First-principles data

When rock-salt SnSe is calculated with r2SCAN+rVV10 (remark: with spin-orbit coupling), the energy above the lowest-energy combination of other phases is 41 meV/atom.

We ran r²SCAN on Sr₂Bi₂ZnTi₃O₁₂ [Cm] and found that its energy above the lowest-energy combination of other phases is 37 meV/atom.